Simulation summary

Formula & System & Functional & Remark & Co-adsorption energy of both molecules before reaction (negative if bound) [eV] & Reaction energy (from the separated reactants to the separated products) [eV] & Reaction energy (from the separated reactants to the adsorbed products, before desorption) [eV] & Desorption energy of both gaseous products [eV] \\
\hline
α-cristobalite SiO2(101) surface with 4.9 single silanols/nm² & etch step (*O)Si(CH3)3 + HF(g) + H2O(g) → *OH + H2O(g) + SiF(CH3)3(g) (HF breaking the last Si-O back bond, with H2O as the proton's relay), 1.63 nm² cell & HSE06-D3(BJ)//r2SCAN+rVV10 with a CCSD(T) cluster correction & not checked against measurements & -1.35 & 0.00 & -1.12 & 1.12 \\